formula	space group	system	functional	remark	result
SrLaMnTaO6	Pc	(010) surface, ending in O over O	r²SCAN+U	-	offset of occupied surface levels above the VB edge 0.22 eV; unoccupied surface-state position below the conduction band edge 0.66 eV; scalar surface stress ½ Tr f (positive if tensile) 0.6 N/m
rhombohedral MgHfO$_3$ (magnesium hafnate)	No. 148	(01-12)-oriented surface, terminated by 2 O, with MgHf beneath	r²SCAN	-	perpendicular relaxation of the outermost oxygen atoms away from the slab's central plane -0.07 Å
orthorhombic IrYGe$_2$(103) surface	No. 71	YGe$_2$-terminated, with 2 Ge beneath	r²SCAN	-	perpendicular relaxation of the outermost yttrium atoms away from the slab's central plane -0.17 Å; perpendicular relaxation of the outermost germanium atoms away from the slab's central plane -0.07 Å
Ti	P63/mmc	Ga migration by the vacancy mechanism, hcp, on Ti's site, paired with a vacancy of Ti	r²SCAN	-	barrier to migration along the (0 0 1) plane 0.85 eV; highest transition-state energy among solute hops 0.85 eV; E$_m$ (3D, upper bound) 1.14 eV; activation energy for diffusion (E$_a$) 3.13 eV; vacancy formation energy 2.34 eV; binding energy between a solute atom and a vacancy (positive if favourable) 0.06 eV
cubic ordered Cu$_3$Ta$_{0.5}$Nb$_{0.5}$Se$_4$	No. 216	Pr on the Cu site, growth conditions giving the lowest defect formation energy	r²SCAN with HSE06 band edges	further charges may be stable	formation energy with the Fermi level at midgap 3.12 eV
tetragonal CuPtCaSi$_2$(103) surface	No. 119	Pt-terminated, with Si beneath	r²SCAN	-	vacuum work function 4.04 eV
SrLaMgTaO6	Pc	(010) surface, ending in 2 O over SrMgTaO	r²SCAN	-	perpendicular relaxation of the outermost oxygen atoms away from the slab's central plane -0.23 Å
fcc metallic rhodium	-	Rh-vacancy-assisted migration of Rh-site Ru	r²SCAN	-	migration barrier in all three dimensions 2.24 eV; highest transition-state energy among solute hops 2.24 eV; activation energy for diffusion (E$_a$) 4.05 eV; vacancy formation energy 1.81 eV; binding energy between a solute atom and a vacancy (positive if favourable) 0.00 eV
rhombohedral In$_2$Li$_3$(01-12) surface	No. 166	terminated by half a layer of Li, with Li and In beneath	r²SCAN	-	scalar surface stress ½ Tr f (positive if tensile) 0.2 N/m
orthorhombic GaScBa$_2$O$_5$(121) surface	No. 74	O-terminated, with 2 Ba beneath and, on the other side, Sc$_2$O$_3$-terminated, with O beneath	r²SCAN	-	mean surface energy γ 1.11 J/m²; offset of occupied surface levels above the VB edge 0.22 eV; unoccupied surface-state position below the conduction band edge 0.38 eV; average isotropic surface stress (positive = tensile) 0.6 N/m
orthorhombic ZnCd$_2$Se$_3$	No. 44	H interstitial	DD-RSH-CAM	-	(+/-) level relative to the valence band maximum 2.01 eV; (+/-) level's depth below the conduction band minimum 0.22 eV
HfAs8O18	C2/c	N on O's site, site 8f at 0.05 0.46 0.15, in the growth that favours it most	r²SCAN with HSE06 band edges	-	formation energy with the Fermi level at midgap 3.48 eV
tetragonal CuYAs$_2$(001) surface	No. 129	terminated by half a layer of As, with Y beneath	r²SCAN	-	scalar surface stress ½ Tr f (positive if tensile) -0.1 N/m
Al$_{1.25}$V$_{0.75}$O$_3$	No. 15	statistically disordered mixed crystal	HSE06	-	computed bandgap energy 2.76 eV
Cu4FeGe2S7	C2	(100) surface, ending in CuS over CuS and GeS	r²SCAN	-	computed E$_g$(surface) 0.83 eV
Ti3W(PO4)6	R3	N on O's site, site 9b at 0.18 0.72 0.83	r²SCAN with HSE06 band edges	-	300 K emission peak width (FWHM) for capture of a VBM hole by the -1 charge state 0.74 eV